Calculated properties

Calculations on the conversion of adsorbed Co(CH3)Cl and adsorbed hydrogen into adsorbed CoCl and adsorbed CH4 on Al/Co-terminated CoAl(110) with harmonic transition-state theory on r²SCAN+rVV10//rev-vdW-DF2 (remark: the same calculation in rev-vdW-DF2 missed its lab check on barriers; the energy of spin polarization is rev-vdW-DF2's; the saddle is only one stage's, and another may be higher; DFT didn't follow the whole path; the slab's lower magnetic state isn't used) yield a log10 of the forward rate coefficient in s⁻¹ per surface site at 200 °C, for unit coverages of the reactants of 5.4, a log10 of the forward rate coefficient in s⁻¹ per surface site at 300 °C, for unit coverages of the reactants of 6.9 and a log10 of the forward rate coefficient in s⁻¹ per surface site at 400 °C, for unit coverages of the reactants of 7.9.

With PBE0-D3(BJ)//ωB97X-D3(BJ), we obtain for the gas-phase protolysis SiH2Cl2 + H2O2 → SiHCl2OOH + H2 (remark: the same calculation in ωB97M-V missed its lab check on activation energies) a ΔH‡ (298 K, singlet path, vs. separated reactants) of 117.8 kJ mol⁻¹.

Calculations on the gas-phase dissociation SiEt2Cl → SiEtCl + C2H5 with B2GP-PLYP-D3(BJ)//ωB97X-D3(BJ) (remark: not checked against measurements) yield a BDE at 0 K of 2.24 eV.

With ωB97M-V//ωB97X-D3(BJ), we obtain for gaseous Al(CF3)Cl (name: chloro(trifluoromethyl)aluminium) a change in cation energy upon geometry optimization from the neutral structure (cation rearranges) of -2.45 eV and a change in anion energy upon geometry optimization from the neutral structure of -0.51 eV.

Calculations on an O atom (bonded to 1 Ga and 2 Zn; 2.56 Å from the defect) at interstitial H (charge +1; as a hydroxyl; nearest metals Ga at 2.4 Å, Zn at 2.4 Å, Zn at 2.6 Å, Ga at 3.2 Å and Zn at 3.4 Å) in a-In–Ga–Zn–O with cation ratio In:Ga:Zn = 1:3:6 with LAK on r²SCAN geometries (remark: such values missed their lab check; a learned potential made the glass) yield a ¹⁷O quadrupole coupling C_Q (eQV_zz/h) of 5.02 MHz.

With r²SCAN+rVV10, we obtain for B-doped antipolar orthorhombic Pbca HfO2 with 12.5% B on the cation sites and 3.12% charge-compensating O vacancies on the O sites (stress-free, Hf28B4O62 SQS supercell, one configuration) an effective CN of B of 3.0, a mean interatomic distance from B to its bonded neighbors of 1.387 angstrom, an effective CN of Hf of 6.5, a mean interatomic distance from Hf to its bonded neighbors of 2.121 angstrom, an effective CN of O of 2.8 and a mean interatomic distance from O to its bonded neighbors of 1.972 angstrom.

With CCSD(T)//ωB97X-D3(BJ), we obtain for the bimolecular oxidative-addition reaction between Ru(CO)4(g) and H2O(g) producing RuH(OH)(CO)4(g) (remark: the same calculation in ωB97M-V missed its lab check on transition metals' reaction enthalpies) a Δ_rH(298 K) of -30.1 kJ mol⁻¹.

Calculations on HF + Si(SiH3)(OSiH3)3 → SiF(OSiH3)3 + SiH4 (in water) (in pure water, 1 M undissociated molecules, continuum solvation only) with ωB97M-V/C-PCM//B3LYP-D4 (remark: checked against only a few measurements) yield a ΔG of reaction (25 °C) of -160.0 kJ mol⁻¹.